Formula; Space group; Case; Functional; Result; measured
tetragonal rutile SnO2; -; (0 0 1) surface, t_film = 6.4 Å; PBEsol; EA 6.11 eV; SnO2 (P42/mnm): electron affinity 4.8 eV
Hf3SiO8; Cmmm, orthorhombic; (1 0 0) surface, t_film = 9.9 Å; BLYP; ionization potential 6.20 eV; -